Calculated properties

## orthorhombic Ba$_3$Sr (Cmcm)
r2SCAN results
average partial charge on barium by Bader partitioning: 0.17 e
average partial charge on strontium by Bader partitioning: -0.50 e

## Na3RhTi2S6 (C2/m)
r2SCAN results
average partial charge on sodium by Bader partitioning: 0.85 e
average partial charge on rhodium by Bader partitioning: 0.63 e
average partial charge on titanium by Bader partitioning: 1.74 e
average partial charge on sulfur by Bader partitioning: -1.11 e

## orthorhombic CsFeUSe$_3$ (Cmcm)
r2SCAN+rVV10 results
average partial charge on cesium by Bader partitioning: 0.80 e
average partial charge on iron by Bader partitioning: 0.69 e
average partial charge on uranium by Bader partitioning: 1.84 e
average partial charge on selenium by Bader partitioning: -1.11 e

## alpha-V$_4$As$_3$
r2SCAN results
average partial charge on vanadium by Bader partitioning: 0.98 e
average partial charge on arsenic by Bader partitioning: -1.31 e